First-principles data

Crystal; Symmetry; System; experiment; Theory; Vacuum work function [eV]
monoclinic technetium nickel boride (TcNi2B2); C2/m; (31-2) slab, non-spin-polarized; -; r²SCAN; 5.13
tetragonal Mn-Fe-Ru compound MnFe2Ru(111) slab; P4/mmm; -; -; r²SCAN; 4.71
rhombohedral Th-Zr-Fe compound ThZr2Fe9(10-11) slab; R-3m; -; -; r²SCAN; 3.27
orthorhombic Na-Cd-Bi compound NaCdBi(101) slab; Pnma; -; -; r2SCAN+rVV10; 3.40
rhombohedral Hf-Mn-Al compound Hf2Mn3Al(11-20) slab; R-3m; -; -; r²SCAN; 3.86
Sc3Co4Pd2In2Sn; Immm; (110) surface; -; r2SCAN+rVV10; 3.98
tetragonal Y-Mn-Al compound YMn4Al8(001) slab; I4/mmm; -; -; r²SCAN; 3.59
ReB2-type MnB2(10-11) slab; -; -; MnB2 (P6/mmm): work function 4.14 eV (thermionic constant term, thermionic emission); r²SCAN; 4.53
Pd5Se; C2/m; (21-1) surface; -; r²SCAN; 5.02
cubic Mn3GeB(310) slab; Pm-3m; -; -; r²SCAN; 4.20
triclinic bismuth ruthenium oxide (Bi6RuO12); P-1; (01-1) slab; -; r²SCAN; 4.50
AsTe3; Ia-3d; (100) surface; -; r2SCAN+rVV10; 4.92